DFT results

According to SG4, Cu-site vanadium in C16 Al2Cu (12.5% V substitution) has a density of electronic states g(E) within roughly 0.4 eV on either side of the Fermi level of 0.418 states/eV per atom.
At the DSH level, Lu-site Ca in hexagonal FrLuS2 (P6_3/mmc) (sublattice concentration 1/8) (remark: doubtful: the k-mesh, or the interpolation on it, may be too coarse) shows a calculated widest band gap in the vicinity of the Fermi level of 3.003 eV, a total magnetization of the cell of 0.500 μ_B and a maximum site-projected spin moment of 0.072 μ_B.
According to HSE03+SOC, rhombohedral AgAl9Pd5 (R3) has a calculated band-gap energy of 0.00 eV.
At the HISS level, rhombohedral Ag2AlInSc4 (R-3m) shows a density of electronic states g(E) within roughly 0.4 eV on either side of the Fermi level of 0.438 states/eV per atom.